DFT results

At the optB88-vdW level, the Sb(S) defect (site 1 of 4) in Hg3 S4 Se2 Zn3 (Pmm2, no. 25) (substituted fraction x = 1/8) (remark: doubtful) shows a M_tot per cell of 0.485 μB and a largest on-site spin moment of 0.196 μB.

At the HSE level, the (110) facet of Be1 Hg1 S2 (I-42d, no. 122) (thickness t = 7.7 Å) shows an ionisation energy of 6.74 eV.

According to GGA-PBEsol, the W(Mo) defect in Cr3 Fe1 Mo2 (R-3m, no. 166) (substituted fraction x = 1/8) has an energy of substitution of -0.09 eV.

According to r²SCAN, the Bi(Sn) defect in Au1 In1 Se3 Sn1 (Cmcm, no. 63) (substituted fraction x = 1/6) has an a-axis lattice constant of 4.012 angstrom, a lattice parameter b of 14.23 angstrom, a unit-cell parameter c of 10.80 angstrom, a ⟨d_NN⟩ (dopant site, 6-fold coordination) of 2.971 angstrom and a relative change in mean atomic volume of -0.337 %.

According to HSE, Fe2 Pb3 Rh8 Sn1 Zn2 (I4/mmm, no. 139) has an electronic density of states near the Fermi level (within about 0.4 eV) of 0.308 states/eV per atom, a spin polarisation near the Fermi level of -33.43 % and a largest on-site spin moment of 3.649 μB.

According to HSE, the Sc(Zr)^{×} defect in C1 Sc1 Sn1 Zr1 (P-6m2, no. 187) (32-site supercell) has an electronic density of states near the Fermi level (within about 0.4 eV) of 0.300 states/eV per atom.

According to HSE, the Pb(Mg) defect (7-fold site) in Mg4 Pd1 Zn2 (R-3m, no. 166) (substituted fraction x = 1/16) has an electronic density of states near the Fermi level (within about 0.4 eV) of 0.290 states/eV per atom.

At the MACE-MPA-0 (machine-learned potential) level, Al1 Fe3 Y2 (P63/mmc, no. 194) shows a minimum optical phonon frequency ω_min at the Γ point (imaginary modes negative) of 77.14 cm-1.

At the rev-vdW-DF2 level, Cd6Zn6S9Te2Se (P31m) shows an electron band mass of 0.11 m0.

According to vdW-DF2, the (110) facet of Ir1 Ni4 Sc5 (P4/mmm, no. 123) (thickness t = 8.8 Å) has a workfunction of 3.92 eV.

According to r²SCAN, Mn11 Si5 (Pm-3m, no. 221) has an electronic density of states near the Fermi level (within about 0.4 eV) of 0.606 states/eV per atom, a spin polarisation near the Fermi level of -54.82 % and a largest on-site spin moment of 1.756 μB.

According to r2SCAN+SOC, the (100) facet of Sb1 Si1 V1 (P4/nmm, no. 129) (thickness t = 3.5 Å) has an ionisation energy of 4.55 eV.